Compound	Space group	System	Method	Result
orthorhombic ordered Na0.5Li0.5BF4	Amm2	-	PBEsol	largest B–ligand distance in the first coordination shell 1.417 Å
orthorhombic Al2B3N4P	Imm2	-	PBE	largest B–ligand distance in the first coordination shell 1.899 Å
orthorhombic AlBNSb	Pmm2	-	PBE+D3(BJ)	largest B–ligand distance in the first coordination shell 1.523 Å
MoCoB	Pnma	-	PBE	largest B–ligand distance in the first coordination shell 2.423 Å
orthorhombic barium nitridoborate	P212121	+1.6% (001) biaxial strain	PBEsol	largest B–ligand distance in the first coordination shell 1.356 Å; lattice strain perpendicular to the (001) planes -1.590 %
orthorhombic Mg3B5C	Amm2	+1.2% (010) biaxial strain	PBE	largest B–ligand distance in the first coordination shell 1.799 Å; lattice strain perpendicular to the (010) planes -0.285 %
orthorhombic GaAl2B3N6	Amm2	P = 1 GPa	PBE+D3(BJ)	largest B–ligand distance in the first coordination shell 1.672 Å; volume change -3.015 %
orthorhombic SbBN2	Pmmn	P = 1.5 GPa	rev-vdW-DF2	largest B–ligand distance in the first coordination shell 1.521 Å; volume change -1.997 %
orthorhombic Al3B4N6P	Imm2	+2% (100) biaxial strain	PBE	largest B–ligand distance in the first coordination shell 1.723 Å; lattice strain perpendicular to the (100) planes -0.861 %
orthorhombic MnCoB2	Pmn21	-	PBE	largest B–ligand distance in the first coordination shell 1.820 Å
monoclinic WCrB8	C2/m	+1.6% (010) biaxial strain	PBEsol	largest B–ligand distance in the first coordination shell 2.321 Å; lattice strain perpendicular to the (010) planes -0.690 %
orthorhombic AlB3N4	Imm2	P = 6 GPa	r2SCAN+D3(BJ)	largest B–ligand distance in the first coordination shell 1.509 Å; volume change -11.13 %
orthorhombic GaB2As3	Imm2	-	PBE	largest B–ligand distance in the first coordination shell 2.150 Å
orthorhombic MoFe2B4	Immm	-	PBEsol	largest B–ligand distance in the first coordination shell 2.063 Å
orthorhombic iron diboride	Pnma	+2% (010) biaxial strain	r2SCAN	largest B–ligand distance in the first coordination shell 2.262 Å; lattice strain perpendicular to the (010) planes -0.791 %
β-iron monoboride	-	+1% (001) biaxial strain	PBE	largest B–ligand distance in the first coordination shell 1.800 Å; lattice strain perpendicular to the (001) planes -0.740 %
orthorhombic Ni4B3	-	+0.8% (010) biaxial strain	PBEsol	largest B–ligand distance in the first coordination shell 2.410 Å; lattice strain perpendicular to the (010) planes -0.933 %
monoclinic FeCo3B4	Pm	+1.5% axial strain in the [001] direction	PBE	largest B–ligand distance in the first coordination shell 1.825 Å; average transverse strain -0.459 %
orthorhombic Co3Ni5B4	Amm2	-2% (001) biaxial strain	PBE	largest B–ligand distance in the first coordination shell 2.205 Å; lattice strain perpendicular to the (001) planes 1.759 %
orthorhombic GaBO2S	Ima2	-	PBEsol	largest B–ligand distance in the first coordination shell 1.410 Å
VMnAl2B2	Amm2	-1% biaxial strain in the (001) plane	PBEsol	largest B–ligand distance in the first coordination shell 1.719 Å; lattice strain perpendicular to the (001) planes 0.966 %
beta-tungsten monoboride	Cmcm	P = 20 GPa	r2SCAN	largest B–ligand distance in the first coordination shell 1.833 Å; volume change -4.899 %
monoclinic Fe2NiPtB4	Pm	-1% (001) biaxial strain	PBEsol	largest B–ligand distance in the first coordination shell 2.299 Å; lattice strain perpendicular to the (001) planes 1.644 %
monoclinic ordered In0.5Al0.5BN2	Pm	+3% (010) biaxial strain	r2SCAN	largest B–ligand distance in the first coordination shell 1.542 Å; lattice strain perpendicular to the (010) planes -0.685 %
orthorhombic Y2FeCo3B4	C222	+2.4% axial strain in the [001] direction	PBEsol	largest B–ligand distance in the first coordination shell 2.004 Å; average transverse strain -0.490 %
orthorhombic tungsten tetraboride	Immm	-0.75% (001) biaxial strain	PBEsol	largest B–ligand distance in the first coordination shell 1.929 Å; lattice strain perpendicular to the (001) planes 0.165 %
manganese aluminium boride MAB phase	-	-2.4% axial strain in the [100] direction	PBE	largest B–ligand distance in the first coordination shell 1.733 Å; average transverse strain 0.915 %
orthorhombic CoNiB	Fmmm	P = 4 GPa	PBEsol	largest B–ligand distance in the first coordination shell 2.102 Å; volume change -1.341 %
CrB-type nickel monoboride	-	+0.75% axial strain in the [001] direction	PBEsol	largest B–ligand distance in the first coordination shell 1.795 Å; average transverse strain -0.255 %
kotoite (Mg3B2O6)	-	-1.5% (010) biaxial strain	PBEsol	largest B–ligand distance in the first coordination shell 1.394 Å; lattice strain perpendicular to the (010) planes 0.924 %
CrFeB8	P2/m	+2.4% biaxial strain in the (001) plane	PBEsol	largest B–ligand distance in the first coordination shell 2.280 Å; lattice strain perpendicular to the (001) planes -0.514 %
orthorhombic trinickel boride	Pnma	-	r2SCAN	largest B–ligand distance in the first coordination shell 2.274 Å